First-principles data

formula, symmetry, case, theory, remark, result
corundum (Al₂O₃), -, "hafnium dopant on an aluminum site adjacent to an aluminum-site vacancy, charge 0, spin 1, about C1 symmetry, nucleus: Al with 6 O at 1.82 to 1.98 Å, 1.93 Å from the atom with the most spin, mean of 2 alike", PBEsol on HSE06 geometries, -, quadrupole coupling eQVzz/h of ²⁷Al 3.33 MHz; net spin on the atom (in its Voronoi cell) -0.003 electrons
wurtzite AlN, P63mc, "S on N's site next to Ti on Al's site, charge +1, spin 1/2, about Cs symmetry, nucleus: Al with 4 N at 1.85 to 1.94 Å, 2.72 Å from the atom with the most spin", DD-PBE0 on HSE06 geometries, "the sign means little, as η is near 1", quadrupole coupling eQVzz/h of ²⁷Al -6.53 MHz